When the (111) facet of tungsten (W) (4.6 Å thick film) is calculated with AM05 (remark: doubtful), the N(EF) is 0.627 states/eV per atom.

When a slab model of the (001) surface of Al2Ti (≈12-Å-thick layer) is calculated with WC, the N(EF) is 0.382 states/eV per atom.

We ran DFT (r2SCAN) on the (001) facet of PdCoSi2 (space group P21, No. 4) (4.6 Å thick film) and found that its N(EF) is 0.346 states/eV per atom.

When the (001) facet of Ag2Pd (space group Immm, No. 71) (4.3 Å thick film) is calculated with DFT (PBE), the N(EF) is 0.372 states/eV per atom.

When TiCrSe2 (space group P-3m1) is calculated with DFT (PBEsol), the N(EF) is 0.846 states/eV per atom, the average vF is 2.810 10⁵ m/s, the spin polarisation near the Fermi level is -12.47 % and the largest atomic spin magnetic moment is 2.865 Bohr magnetons.

When a 2D slab of 1T-TiSSe (space group P3m1, No. 156) (layer number N = 1) is calculated with r²SCAN+SOC, the N(EF) is 0.159 states/eV per atom.

When ordered NiGe0.5Si0.5 (space group P21/m, No. 11) is calculated with DFT (r2SCAN), the N(EF) is 0.253 states/eV per atom.

When the (11-20) surface of Si2CGe (space group R3m) (10.1 Å film) is calculated with BLYP (remark: doubtful: the cells may differ in a second way, such as a distortion that only some of them made, so their differences needn't come from the stated change), the N(EF) is 0.267 states/eV per atom.

When rock-salt niobium monocarbide (space group Fm-3m, No. 225) is calculated with DFT (PBEsol), the N(EF) is 0.373 states/eV per atom and the average vF is 8.042 10⁵ m/s.

We ran DFT-LDA on indium (In) (space group Im-3m, No. 229) and found that its N(EF) is 0.469 states/eV per atom and its average vF is 14.32 10⁵ m/s.

When FeB-type TiSi (space group Pnma) is calculated with DFT (r2SCAN), the N(EF) is 0.229 states/eV per atom.

We ran WC on the (0001) facet of Co2Mn (space group P-3m1, No. 164) (11.9 Å thick film) (remark: doubtful) and found that its N(EF) is 1.603 states/eV per atom.

We ran DFT (PBEsol) on the (111) facet of Ag2Ru (space group Fm-3m, No. 225) (10.8 Å thick film) and found that its N(EF) is 0.831 states/eV per atom, its spin polarisation near the Fermi level is -74.25 % and its largest atomic spin magnetic moment is 1.774 Bohr magnetons.

We ran PBE+rVV10L on a 2D slab of CuSnO2 (space group Cm, No. 8) (thickness of 2 layers) and found that its N(EF) is 0.276 states/eV per atom.

We ran WC on a 2D slab of tantalum(IV) sulfide (TaS2) (space group R-3m, No. 166) (layer number N = 1) and found that its N(EF) is 0.451 states/eV per atom.

When the (100) facet of NiCo2Si6 (space group I4/mmm, No. 139) (7.5 Å thick film) is calculated with DFT (PBE), the N(EF) is 0.559 states/eV per atom.